Formula & Symmetry & Theory & Average volume per atom [Å^3/atom] \\
\hline
CdHOF & No. 31 & r2SCAN meta-GGA & 11.5 \\